First-principles data

With DFT (r2SCAN), we obtain for L12 Mn3Ge in Pm-3m (remark: without LO-TO splitting) a maximum zone-center phonon frequency (no LO-TO splitting) of 262 cm^-1.